DFT results

According to r2SCAN ΔSCF on r2SCAN+rVV10 geometries, a surface O atom (bonded to H and Si, and to Hf of the adsorbate; level with the adsorbate-free surface's top heavy atom) beside the adsorbed product of the step O-HfCl3* + N2H4 → O-HfCl2(NHNH2)* + HCl (earlier: HfCl4 binds at O-H and loses Cl as HCl) on α-cristobalite SiO2(101) with 4.9 single silanols per nm² (coverage 0.61 per nm²) (remark: its lab check passed, but had no case like this; the product may have lower forms) has an O 1s binding energy (referenced to the vacuum level of the adsorbate-free surface, calibrated to one measured line) of 539.38 eV, a binding energy offset of the oxygen 1s photoemission peak from the substrate's own peak of 1.41 eV, an O 1s CLS in the initial-state approximation, relative to the substrate peak of 1.27 eV and a final-state component of the O 1s CLS (referenced to the substrate line) of 0.14 eV.
At the HSE06 ΔSCF on r2SCAN+rVV10 geometries level, an O atom (in C2F3O2; bonded to C, and to Zr of the surface) of reacted CF3COOH (split into C2F3O2 (on Zr) and H (on O)) on monoclinic ZrO<sub>2</sub>(-111) hydroxylated to 4.5 bridged OH groups/nm² (areal coverage of 0.75 per square nanometer) (remark: its lab check passed, but had no case like this; other products may be lower) shows an O 1s binding energy (referenced to the vacuum level of the adsorbate-free surface, calibrated to one measured line) of 537.05 eV and a binding energy offset of the oxygen 1s photoemission peak from the substrate's own peak of 2.42 eV.
At the PBEsol ΔSCF on r2SCAN+rVV10 geometries level, an O atom (bonded to C, and to Ti of the surface; O-C 1.23 Å, O-surface Ti 2.11 Å) of intact adsorbed Mo(CO)6 on bare TiN(100) surface (areal coverage of 0.86 per square nanometer) (remark: its lab check passed, but had no case like this) shows an O 1s binding energy (referenced to the Fermi level, calibrated to one measured line) of 531.84 eV.
At the r2SCAN ΔSCF on r2SCAN+rVV10 geometries level, a surface O atom (bonded to H and Hf, and to Si of the adsorbate; 0.1 Å above the adsorbate-free surface's top heavy atom) beside intact adsorbed SiF4 on hydroxylated (-111) surface of monoclinic HfO<sub>2</sub> with 2.3 terminal and 2.3 bridging OH groups per nm² (areal coverage of 0.76 per square nanometer) (remark: its lab check passed, but had no case like this) shows an O 1s binding energy (referenced to the vacuum level of the adsorbate-free surface, calibrated to one measured line) of 537.81 eV, a binding energy offset of the oxygen 1s photoemission peak from the substrate's own peak of 2.60 eV, an O 1s CLS in the initial-state approximation, relative to the substrate peak of 1.00 eV and a final-state component of the O 1s CLS (referenced to the substrate line) of 1.60 eV.
At the PBEsol ΔSCF on r2SCAN+rVV10 geometries level, a surface O atom (bonded to Ga and In; accepting an H bond from N; 0.4 Å below the adsorbate-free surface's top heavy atom) beside reacted Ta(NMe2)5 (turned into C10H31N5Ta (with H from the slab, on Ga and O)) on amorphous InGaZnO<sub>4</sub> surface with OH at an areal density of 6.9 nm⁻² (areal coverage of 0.86 per square nanometer) (remark: its lab check passed, but had no case like this; one small patch, and a learned potential made the glass; the surface is metastable, as it has a lower form; other products may be lower) shows an O 1s binding energy (referenced to the vacuum level of the adsorbate-free surface, calibrated to one measured line) of 534.40 eV and a binding energy offset of the oxygen 1s photoemission peak from the substrate's own peak of -0.25 eV.
At the r2SCAN ΔSCF on r2SCAN+rVV10 geometries level, an O atom (bonded to N) of gaseous tricarbonyl(nitrosyl)cobalt (Co(CO)3(NO)) (free molecule) shows an E<sub>B</sub>(O 1s) (E<sub>vac</sub> = 0, calibrated to one experimental line) of 540.25 eV, an O 1s binding energy shift relative to O bonded to 2 H in gas-phase H<sub>2</sub>O of 0.35 eV, an initial-state contribution to the oxygen 1s chemical shift from oxygen with 2 bonded hydrogen neighbours in H<sub>2</sub>O vapour of 3.46 eV and a final-state component ΔE<sub>final</sub> of the O 1s shift from O bonded to 2 H in H<sub>2</sub>O gas of -3.11 eV.
At the PBEsol ΔSCF on r2SCAN+rVV10 geometries level, an O atom (bonded to S, and to Ru of the surface; one of 2 alike) of intact adsorbed SO2 on pristine Ru(0001) (areal coverage of 0.99 per square nanometer) shows an O 1s binding energy (referenced to the Fermi level, calibrated to one measured line) of 530.42 eV.
According to HSE06 ΔSCF on r2SCAN+rVV10 geometries, an O atom (in ClMoO2; bonded to Mo; accepting an H bond from O; one of 2 alike) of the adsorbed product of the step O-H* + MoO2Cl2 → O-MoO2Cl* + HCl on hydroxylated rutile SnO2(110), with 4.7 terminal OH and 4.7 bridging OH per nm² (areal coverage of 0.78 per square nanometer) (remark: its lab check passed, but had no case like this; the product may have lower forms) has an O 1s binding energy (referenced to the vacuum level of the adsorbate-free surface, calibrated to one measured line) of 536.02 eV and a binding energy offset of the oxygen 1s photoemission peak from the substrate's own peak of -0.01 eV.
According to HSE06 ΔSCF on r2SCAN+rVV10 geometries, an O atom (in C2H5O3Zn; bonded to 2 O) of the adsorbed product of the step O-ZnEt* + O3 → O-Zn(CH2CH2-OOOH)* (earlier: ZnEt2 binds at O-H and loses Et as C2H6) on ZnO(0001) (wurtzite, hydroxylated, 5.6 bridging OH/nm²) (areal coverage of 0.92 per square nanometer) (remark: its lab check passed, but had no case like this; the slab has an unscreened polarization field; the slab's own field lowers the top's lines by roughly 0.2 eV against the substrate's; the product may have lower forms; less sure, as electrons probably drifted into a level that the hole pulls down) has an O 1s binding energy (referenced to the vacuum level of the adsorbate-free surface, calibrated to one measured line) of 538.26 eV and a binding energy offset of the oxygen 1s photoemission peak from the substrate's own peak of 5.15 eV.
According to PBEsol ΔSCF on r2SCAN+rVV10 geometries, an O atom (in CH3O; bonded to C, and to Al of the surface) of reacted MeOH (split into CH3O (on Al) and H (on N)) on bare AlN(10-10) surface (areal coverage of 1.08 per square nanometer) (remark: its lab check passed, but had no case like this; other products may be lower) has an O 1s binding energy (referenced to the vacuum level of the adsorbate-free surface, calibrated to one measured line) of 535.58 eV.
At the HSE06 ΔSCF on r2SCAN+rVV10 geometries level, a surface O atom (bonded to H, Ti and 2 Sr; donating an H bond to O; 1.5 Å below the surface's top heavy atom; one of 4 alike) of hydroxylated tetragonal SrTiO3(001), SrO-ended, with 3.3 OH that bridge two Sr and 3.3 lattice OH per nm² (remark: its lab check passed, but had no case like this; the real surface's full reconstruction is left out; the surface is metastable, as it has a lower form) shows an E<sub>B</sub>(O 1s) (E<sub>vac</sub> = 0, calibrated to one experimental line) of 533.92 eV and a binding energy offset of the oxygen 1s photoemission peak from the substrate's own peak of 1.42 eV.
According to HSE06 ΔSCF on r2SCAN+rVV10 geometries, a surface O atom (bonded to 2 Al, and to Mg of the adsorbate; level with the adsorbate-free surface's top heavy atom) beside the adsorbed product of the step O-H* + MgCp2 → O-Mg(C5H5)* + CpH on α-Al<sub>2</sub>O<sub>3</sub> (0001) (hydroxylated, bridging OH: 15.3 nm⁻²) (areal coverage of 0.73 per square nanometer) (remark: its lab check passed, but had no case like this; the product may have lower forms) has an O 1s binding energy (referenced to the vacuum level of the adsorbate-free surface, calibrated to one measured line) of 532.94 eV and a binding energy offset of the oxygen 1s photoemission peak from the substrate's own peak of -1.21 eV.